compound	symmetry	functional	remark	result
In5P3S3	Pmm2, orthorhombic	r2SCAN+rVV10 and r2SCAN	signs depend on the cell's orientation	piezoelectric constant d15 -4.2 pC/N; piezoelectric constant d24 -16.6 pC/N; piezoelectric constant d31 1.1 pC/N; piezoelectric constant d32 -2.0 pC/N; piezoelectric constant d33 0.9 pC/N
Cu2Bi2O2TeS	P4mm, tetragonal	r2SCAN	signs depend on the cell's orientation	piezoelectric constant d15 34.6 pC/N; piezoelectric constant d31 0.1 pC/N; piezoelectric constant d33 14.7 pC/N